According to r²SCAN, tetragonal P42/nmc Hf0.5Zr0.5O2 with Be substituting 3.12% of the cation sites and charge-compensating vacancies on 1.56% of the O sites (Zr16Hf15BeO63 SQS supercell, one configuration, matched to the polar phase's (001) plane at 0% biaxial strain, own lowest-energy orientation) (remark: not checked against measurements; the tetragonal cell is distorted, and is tetragonal only on average) has a minimum pseudocubic lattice parameter of 5.049 Å, a pseudocubic lattice parameter bpc, with apc ≤ bpc ≤ cpc of 5.079 Å and a longest pseudocubic lattice parameter of 5.261 Å.
At the PBEsol level, antipolar orthorhombic (Pbca) HfO2 with Al on 12.5% of the cation sites and compensating vacancies on 3.12% of the O sites, with the dopants filling adjacent cation planes in turn, normal to the polar phase's c axis (stress-free, Hf28Al4O62 cell) (remark: not checked against measurements) shows a minimum pseudocubic lattice parameter of 4.961 Å, a pseudocubic lattice parameter bpc, with apc ≤ bpc ≤ cpc of 5.002 Å and a longest pseudocubic lattice parameter of 5.171 Å.
At the PBEsol level, samarium-doped HfO2, antipolar orthorhombic phase (Pbca), 6.25% of cation sites doped, 1.56% of oxygen sites vacant as compensation (stress-free, Hf30Sm2O63 SQS supercell, one configuration) (remark: not checked against measurements) shows a minimum pseudocubic lattice parameter of 5.031 Å, a pseudocubic lattice parameter bpc, with apc ≤ bpc ≤ cpc of 5.077 Å and a longest pseudocubic lattice parameter of 5.238 Å.
At the LDA level, tetragonal (P42/nmc) HfO2:Al,F with Al at a cation-site fraction of 6.25% and F at an anion-site fraction of 3.12% (stress-free, Hf30Al2O62F2 SQS supercell, one configuration) (remark: not checked against measurements) shows a minimum pseudocubic lattice parameter of 4.992 Å, a pseudocubic lattice parameter bpc, with apc ≤ bpc ≤ cpc of 4.997 Å and a longest pseudocubic lattice parameter of 5.113 Å.
At the r²SCAN level, t-phase ZrO2 (space group P42/nmc) with 6.25 cation% Te (stress-free, Zr30Te2O64 SQS supercell, one configuration) (remark: not checked against measurements) shows a minimum pseudocubic lattice parameter of 5.117 Å, a pseudocubic lattice parameter bpc, with apc ≤ bpc ≤ cpc of 5.120 Å and a longest pseudocubic lattice parameter of 5.260 Å.
According to r²SCAN, tetragonal (P42/nmc) Hf0.5Zr0.5O2 with Ba on 3.12% of the cation sites and compensating vacancies on 1.56% of the O sites (clamped to the polar phase's (001) plane at -3% biaxial strain, in its own lowest orientation, one quasi-random Zr16Hf15BaO63 cell) (remark: not checked against measurements; the tetragonal cell is distorted, and is tetragonal only on average) has a minimum pseudocubic lattice parameter of 4.903 Å, a pseudocubic lattice parameter bpc, with apc ≤ bpc ≤ cpc of 5.130 Å and a longest pseudocubic lattice parameter of 5.305 Å.
According to LDA, tetragonal P42/nmc ZrO2 with Sc substituting 6.25% of the cation sites and charge-compensating vacancies on 1.56% of the O sites (Zr30Sc2O63 SQS supercell, one configuration, matched to the polar phase's (001) plane at 0% biaxial strain, own lowest-energy orientation) (remark: not checked against measurements) has a minimum pseudocubic lattice parameter of 5.015 Å, a pseudocubic lattice parameter bpc, with apc ≤ bpc ≤ cpc of 5.015 Å and a longest pseudocubic lattice parameter of 5.201 Å.
According to PBEsol, monoclinic (P21/c) Hf0.5Zr0.5O2 with Ca on 3.12% of the cation sites and compensating vacancies on 1.56% of the O sites (clamped to the polar phase's (001) plane at 0% biaxial strain, in its own lowest orientation, one quasi-random Zr16Hf15CaO63 cell) (remark: not checked against measurements) has a minimum pseudocubic lattice parameter of 5.039 Å, a pseudocubic lattice parameter bpc, with apc ≤ bpc ≤ cpc of 5.245 Å and a longest pseudocubic lattice parameter of 5.290 Å.
According to r²SCAN, co-substituted antipolar Pbca-Hf0.5Zr0.5O2 with Ga at a cation fraction of 6.25% and F at an anion fraction of 3.12% (stress-free, Hf15Zr15Ga2O62F2 SQS supercell, one configuration) (remark: not checked against measurements) has a minimum pseudocubic lattice parameter of 5.012 Å, a pseudocubic lattice parameter bpc, with apc ≤ bpc ≤ cpc of 5.078 Å and a longest pseudocubic lattice parameter of 5.237 Å.
According to LDA, P21/c HfO2 with 6.25% of the cations replaced by Ce (Hf30Ce2O64 SQS supercell, one configuration, matched to the polar phase's (001) plane at -3% biaxial strain, own lowest-energy orientation) (remark: not checked against measurements) has a minimum pseudocubic lattice parameter of 4.856 Å, a pseudocubic lattice parameter bpc, with apc ≤ bpc ≤ cpc of 5.044 Å and a longest pseudocubic lattice parameter of 5.370 Å.
According to LDA, barium-doped ZrO2, antipolar orthorhombic phase (Pbca), 3.12% of cation sites doped, 1.56% of oxygen sites vacant as compensation (Zr31BaO63 SQS supercell, one configuration, matched to the polar phase's (111) plane at +2% biaxial strain, own lowest-energy orientation) (remark: not checked against measurements) has a minimum pseudocubic lattice parameter of 5.052 Å, a pseudocubic lattice parameter bpc, with apc ≤ bpc ≤ cpc of 5.100 Å and a longest pseudocubic lattice parameter of 5.274 Å.
At the r²SCAN level, calcium-doped HfO2, antipolar orthorhombic phase (Pbca), 3.12% of cation sites doped, 1.56% of oxygen sites vacant as compensation (Hf31CaO63 SQS supercell, one configuration, matched to the polar phase's (001) plane at -2% biaxial strain, own lowest-energy orientation) (remark: not checked against measurements) shows a minimum pseudocubic lattice parameter of 4.933 Å, a pseudocubic lattice parameter bpc, with apc ≤ bpc ≤ cpc of 5.146 Å and a longest pseudocubic lattice parameter of 5.249 Å.
According to r²SCAN, HfO2 with the monoclinic P21/c structure, Nd acceptors on 6.25% of the cation sublattice, O-site vacancies (1.56%) providing charge compensation (Hf30Nd2O63 SQS supercell, one configuration, matched to the polar phase's (001) plane at -2% biaxial strain, own lowest-energy orientation) (remark: not checked against measurements) has a minimum pseudocubic lattice parameter of 4.953 Å, a pseudocubic lattice parameter bpc, with apc ≤ bpc ≤ cpc of 5.169 Å and a longest pseudocubic lattice parameter of 5.377 Å.
At the PBEsol level, monoclinic (P21/c) Hf0.5Zr0.5O2 with Y on 12.5% of the cation sites and W on 6.25% of the cation sites (stress-free, one quasi-random Hf13Zr13Y4W2O64 cell) (remark: not checked against measurements) shows a minimum pseudocubic lattice parameter of 5.141 Å, a pseudocubic lattice parameter bpc, with apc ≤ bpc ≤ cpc of 5.214 Å and a longest pseudocubic lattice parameter of 5.295 Å.
At the PBEsol level, Si-doped antipolar orthorhombic Pbca ZrO2 with 3.12% of the cation sites occupied by Si (stress-free, Zr31SiO64 SQS supercell, one configuration) (remark: not checked against measurements) shows a minimum pseudocubic lattice parameter of 5.011 Å, a pseudocubic lattice parameter bpc, with apc ≤ bpc ≤ cpc of 5.070 Å and a longest pseudocubic lattice parameter of 5.231 Å.
According to HSE06, HfO2 with the monoclinic P21/c structure, Nd acceptors on 6.25% of the cation sublattice, O-site vacancies (1.56%) providing charge compensation (stress-free, Hf30Nd2O63 SQS supercell, one configuration) (remark: not checked against measurements) has a minimum pseudocubic lattice parameter of 5.153 Å, a pseudocubic lattice parameter bpc, with apc ≤ bpc ≤ cpc of 5.210 Å and a longest pseudocubic lattice parameter of 5.323 Å.
At the PBEsol level, Sc/Nb co-doped orthorhombic Pbcn HfO2 with 12.5% Sc and 12.5% Nb on the cation sites (stress-free, Hf24Sc4Nb4O64 SQS supercell, one configuration) (remark: not checked against measurements) shows a minimum pseudocubic lattice parameter of 4.875 Å, a pseudocubic lattice parameter bpc, with apc ≤ bpc ≤ cpc of 5.180 Å and a longest pseudocubic lattice parameter of 5.707 Å.
According to r2SCAN+rVV10, HfO2, tetragonal, S.G. P42/nmc (on a (111) polar-phase template at 0% epitaxial strain, each phase in its own minimum-energy orientation) (remark: not checked against measurements) has a minimum pseudocubic lattice parameter of 5.043 Å, a pseudocubic lattice parameter bpc, with apc ≤ bpc ≤ cpc of 5.045 Å and a longest pseudocubic lattice parameter of 5.184 Å.
According to LDA, HfO2 with the monoclinic P21/c structure, Gd acceptors on 12.5% of the cation sublattice, O-site vacancies (3.12%) providing charge compensation (Hf28Gd4O62 SQS supercell, one configuration, matched to the polar phase's (001) plane at 0% biaxial strain, own lowest-energy orientation) (remark: not checked against measurements) has a minimum pseudocubic lattice parameter of 5.024 Å, a pseudocubic lattice parameter bpc, with apc ≤ bpc ≤ cpc of 5.198 Å and a longest pseudocubic lattice parameter of 5.257 Å.
According to r2SCAN+rVV10, monoclinic (P21/c) HfO2 with Gd on 6.25% of the cation sites and Ta on 6.25% of the cation sites (stress-free, one quasi-random Hf28Gd2Ta2O64 cell) (remark: not checked against measurements) has a minimum pseudocubic lattice parameter of 5.104 Å, a pseudocubic lattice parameter bpc, with apc ≤ bpc ≤ cpc of 5.203 Å and a longest pseudocubic lattice parameter of 5.266 Å.
At the HSE06 level, ZrO2 with the monoclinic P21/c structure, Ba acceptors on 3.12% of the cation sublattice, O-site vacancies (1.56%) providing charge compensation (stress-free, Zr31BaO63 SQS supercell, one configuration) (remark: not checked against measurements) shows a minimum pseudocubic lattice parameter of 5.153 Å, a pseudocubic lattice parameter bpc, with apc ≤ bpc ≤ cpc of 5.227 Å and a longest pseudocubic lattice parameter of 5.330 Å.
At the PBEsol level, tetragonal (P42/nmc) ZrO2 with Sc on 18.8% of the cation sites and compensating vacancies on 4.69% of the O sites (stress-free, one quasi-random Zr26Sc6O61 cell) (remark: not checked against measurements) shows a minimum pseudocubic lattice parameter of 5.063 Å, a pseudocubic lattice parameter bpc, with apc ≤ bpc ≤ cpc of 5.066 Å and a longest pseudocubic lattice parameter of 5.085 Å.
At the r2SCAN+rVV10 level, tetragonal (P42/nmc) Hf0.5Zr0.5O2 with Ge on 6.25% of the cation sites (clamped to the polar phase's (001) plane at +1% biaxial strain, in its own lowest orientation, one quasi-random Hf15Zr15Ge2O64 cell) (remark: not checked against measurements; the tetragonal cell is distorted, and is tetragonal only on average) shows a minimum pseudocubic lattice parameter of 5.038 Å, a pseudocubic lattice parameter bpc, with apc ≤ bpc ≤ cpc of 5.068 Å and a longest pseudocubic lattice parameter of 5.330 Å.
At the r2SCAN+rVV10 level, t-phase Hf0.5Zr0.5O2 (space group P42/nmc) with 6.25 cation% C (stress-free, Hf15Zr15C2O64 SQS supercell, one configuration) (remark: not checked against measurements; the tetragonal cell is distorted, and is tetragonal only on average) shows a minimum pseudocubic lattice parameter of 5.079 Å, a pseudocubic lattice parameter bpc, with apc ≤ bpc ≤ cpc of 5.084 Å and a longest pseudocubic lattice parameter of 5.186 Å.